First-principles data

MoP2 in Cmc21, -1% uniaxial strain along [100]; DFT-HSE06; lowest optical phonon at the zone centre (negative if imaginary) 225.8 cm⁻¹
BrH3Sr2 in P-3m1, on the lattice of Ba2H3Br; BLYP; lowest optical phonon at the zone centre (negative if imaginary) -103.0 cm⁻¹
CuCrSe2 in R3m, at 10 GPa; DFT-HSE06; lowest optical phonon at the zone centre (negative if imaginary) 90.34 cm⁻¹
FeGa5Hf in P4/mmm; PET-OMat-S (machine-learned potential); lowest optical phonon at the zone centre (negative if imaginary) 93.59 cm⁻¹